Crystal  Symmetry  Case  Functional  Remark  Result
gas-phase DI channel e⁻ + SnHBr → 2e⁻ + SnBr⁺ + H  -  -  r2SCAN-D4//ωB97X-D3(BJ)  not checked against measurements  thermochemical threshold E$_{th}$(0 K) 9.60 eV
low-density amorphous InGaZnO$_4$ (4.75 g/cm³)  -  O atom (bonded to 1 In, 1 Ga and 1 Zn; 3.61 Å from the defect) at interstitial H (charge -1; as a hydroxyl; nearest metals Ga at 2.4 Å, Zn at 2.5 Å, In at 2.5 Å, Zn at 3.0 Å and In at 3.0 Å)  r²SCAN  not checked against measurements; a learned potential made the glass; it may ionize in a larger cell; metals trap two of the electrons, and in HSE06 such forms are almost never as stable as charge +1; without the cell's charged background, about 0.2 eV higher per unit of positive charge; with the core hole its sign may differ  initial-state O 1s core-level shift (CLS) from the mean O binding energy in the defect-free film 0.04 eV; O 1s BE shift (initial state only, same atom, defective minus pristine) -0.03 eV
CHCHCC(C)O + O → CCHCC(C)O + OH reaction with all species adsorbed on Ir(211)  -  -  rev-vdW-DF2  not checked against measurements  Δ$_r$E for separately adsorbed species 0.26 eV
reaction Al(C2H5)(dmap)* → Al(dmap)* + C2H5* on Al-terminated θ-CuAl2(001)  -  dmap: 1-dimethylamino-2-propoxide  r2SCAN+rVV10//rev-vdW-DF2  this method puts whole depositions too far uphill  Δ$_r$E for separately adsorbed species 0.24 eV
amorphous TiO2 with 4.1 OH per nm²  -  reaction O-H* + MoOCl4 → O-MoOCl3* + HCl, 1.46 nm² cell  HSE06-D3(BJ)//r2SCAN+rVV10  not checked against measurements; one patch of a glass that a learned potential made  ΔE$_{rxn}$ (separated reactants → adsorbed products) -1.39 eV; E(separated products) − E(separated reactants) -0.99 eV; by-product desorption energy 0.41 eV
amorphous-phase Y$_2$Si$_2$O$_7$  -  -  HSE06 on r2SCAN+rVV10 cells  a learned potential made the glass  computed E$_{LUMO}$ − E$_{HOMO}$, including tail states 6.02 eV
bare TiN(100)  -  MoCl5 adsorbed on a full inhibitor layer of hexanethiol (bound by HexSH → C6H13S* + ½ H2; 5.6 per nm²), 1.78 nm² cell  transition-state theory on r2SCAN+rVV10  not checked against measurements; the adsorbed precursor is ionized, so this holds only at about one per cell; with estimated vibrations  Arrhenius E$_a$ for molecular desorption at 400 °C 0.70 eV; log10(A$_{des}$ / s⁻¹) for molecular desorption at 400 °C 16.8; decadic logarithm of the molecular desorption rate constant in s⁻¹ at 250 °C 10.1; decadic logarithm of the molecular desorption rate constant in s⁻¹ at 400 °C 11.6; decadic logarithm of the molecular desorption rate constant in s⁻¹ at 550 °C 12.6
the reaction 2 AlH3(N(CH3)3)(g) + 2 MoOCl4(g) → Mo(s) + MoO2Cl2(g) + 2 AlCl3(g) + 2 N(CH3)3(g) + 3 H2(g)  -  -  ωB97M-V with measured sublimation enthalpies  this method missed its lab check  change in enthalpy on reaction, ΔH, at 298 K -7.31 eV
FeSi-type PtAl  -  r2SCAN-relaxed structure  r2SCAN + Boltzmann transport with a constant relaxation time  this method missed its lab check on Hall coefficients for a constant mean free path  ordinary low-field Hall coefficient R$_H$ at 295 K (negative for electrons) 4.90 ×10⁻¹⁰ m³/C
a proton bound to O at the head-to-tail 90° domain wall on (011) in polar orthorhombic (Pca21) HfO2  -  a twin that exchanges b and c, by the operation (a,c,b), charge +1, defect at (0.25, 0.75, 0.25) of the non-polar parent's cell, O site 3-fold in one domain and 4-fold in the other, one defect per 74 Å² of wall, wall moving with oxygen staying in its cation tetrahedron  HSE06 on r2SCAN+rVV10 geometries  not checked against measurements  activation energy for motion of an equal area of pristine domain wall 0.060 eV
amorphous Al$_2$O$_3$ surface at a coverage of 7.2 OH per nm²  -  reacted Hf(NEtMe)4 (turned into C12H33HfN4 (with H from the slab, on O)), areal coverage of 0.45 per square nanometer  r2SCAN on r2SCAN+rVV10 geometries  one small patch, and a learned potential made the glass; the surface is metastable, as it has a lower form; other products may be lower  adsorbate-induced vacuum level shift relative to the adsorbate-free surface -0.47 eV
MgO  Fm$\bar{3}$m, cubic  aluminum interstitial, in the most stable geometry along its diffusion pathway  HSE  not checked against measurements  relaxation volume for q = +3, E$_F$ at the VBM 27.4 Å³; relaxation volume in charge state +3 with the Fermi level at the conduction band minimum 58.4 Å³